Task: estimate the HSE06 result for Pb4Sn2S3Se3 [Cm] (-1.5% biaxial strain in the (100) plane).
Answer: longest Se bond length in the first coordination shell 3.248 Å and strain perpendicular to the (100) plane 1.595 %

Task: estimate the HSE06 result for orthorhombic Mg₈SeTe₇ [Fmm2].
Answer: longest Se bond length in the first coordination shell 2.614 Å

Q: What does HSE06 give for Sc2Se3 [Fddd] (-1% biaxial strain in the (001) plane)?
A: The longest Se bond length in the first coordination shell is 2.730 Å and the strain perpendicular to the (001) plane is 0.508 %.

Task: estimate the r2SCAN+D3(BJ) result for orthorhombic TaSe₂ [Fmm2] (+1% biaxial strain in the (010) plane).
Answer: longest Se bond length in the first coordination shell 2.602 Å and strain perpendicular to the (010) plane -0.247 %

Q: What does HSE06+D3 give for HfSe3 [P21/m] (-1% uniaxial strain along [100])?
A: The longest Se bond length in the first coordination shell is 2.836 Å and the mean strain normal to the load axis is 0.099 %.

Q: What does r²SCAN give for SnGe4Se5 [C2/m] (+0.5% uniaxial strain along [100])?
A: The longest Se bond length in the first coordination shell is 2.948 Å and the mean strain normal to the load axis is -0.167 %.

Task: estimate the r2SCAN+D3(BJ) result for orthorhombic GaAlSe₃ [Cmc2₁] (-1% uniaxial strain along [001]).
Answer: longest Se bond length in the first coordination shell 2.679 Å and mean strain normal to the load axis 0.138 %

Task: estimate the PBEsol result for CaAg2PbSSe3 [P1].
Answer: longest Se bond length in the first coordination shell 3.139 Å

Task: estimate the r²SCAN result for orthorhombic Zn₇S₃Se₄ [Imm2] (-1% biaxial strain in the (001) plane).
Answer: longest Se bond length in the first coordination shell 2.443 Å and strain perpendicular to the (001) plane 1.172 %

Task: estimate the r²SCAN result for monoclinic YNbSe₄ [C2/c] (+2.25% biaxial strain in the (100) plane).
Answer: longest Se bond length in the first coordination shell 3.023 Å and strain perpendicular to the (100) plane -1.777 %

Task: estimate the r²SCAN result for Hf2SSeTe2 [Pmm2] (at 2 GPa).
Answer: longest Se bond length in the first coordination shell 2.778 Å and volume strain εV -4.636 %

Q: What does r2SCAN+rVV10 give for PbBi2Te2Se2 [P2/m] (+3% uniaxial strain along [100])?
A: The longest Se bond length in the first coordination shell is 3.263 Å and the mean strain normal to the load axis is -0.976 %.

Q: What does r2SCAN+rVV10 give for α-GeSe [Pnma] (+0.75% uniaxial strain along [010])?
A: The longest Se bond length in the first coordination shell is 2.569 Å and the mean strain normal to the load axis is -0.356 %.

Task: estimate the r²SCAN result for La4PtSe3 [Cmmm] (+1% uniaxial strain along [010]).
Answer: longest Se bond length in the first coordination shell 3.155 Å and mean strain normal to the load axis -0.179 %

Q: What does r2SCAN+D3(BJ) give for C6H2B2Cl2Se4 [P-1]?
A: The longest Se bond length in the first coordination shell is 1.927 Å.

Q: What does PBEsol give for BiSbTe2Se2 [Cm] (at 1 GPa) (remark: doubtful: the cells may differ in a second way, such as a distortion that only some of them made, so their differences needn't come from the stated change)?
A: The longest Se bond length in the first coordination shell is 2.956 Å and the volume strain εV is -7.935 %.

Task: estimate the HSE06 result for orthorhombic SrSn₂Se₃ [Immm] (-1.2% uniaxial strain along [010]).
Answer: longest Se bond length in the first coordination shell 3.115 Å and mean strain normal to the load axis 0.142 %

Task: estimate the r2SCAN+D3(BJ) result for orthorhombic TiSe₃ [Cmcm] (-1.2% biaxial strain in the (010) plane).
Answer: longest Se bond length in the first coordination shell 2.926 Å and strain perpendicular to the (010) plane 0.482 %

Q: What does r²SCAN give for PbSn2Se3 [Immm] (+2.25% biaxial strain in the (001) plane)?
A: The longest Se bond length in the first coordination shell is 3.105 Å and the strain perpendicular to the (001) plane is -1.577 %.

Q: What does r2SCAN+D3(BJ) give for monoclinic HfZr₂TaSe₈ [P2/m] (+1.6% uniaxial strain along [100])?
A: The longest Se bond length in the first coordination shell is 2.717 Å and the mean strain normal to the load axis is -0.292 %.

Task: estimate the r²SCAN result for orthorhombic TiSe [Pnma] (+1.6% uniaxial strain along [001]).
Answer: longest Se bond length in the first coordination shell 2.828 Å and mean strain normal to the load axis -0.438 %

Q: What does r2SCAN+D3(BJ) give for V2Se3 [C2/m] (+0.8% uniaxial strain along [010])?
A: The longest Se bond length in the first coordination shell is 2.562 Å and the mean strain normal to the load axis is -0.162 %.

Q: What does r2SCAN+D3(BJ) give for orthorhombic TiSe₅ [Cmcm] (at 1 GPa)?
A: The longest Se bond length in the first coordination shell is 2.915 Å and the volume strain εV is -3.114 %.

Task: estimate the HSE06+D3 result for monoclinic As₂Se₃ [C2/m] (at 3 GPa).
Answer: longest Se bond length in the first coordination shell 2.761 Å and volume strain εV -9.541 %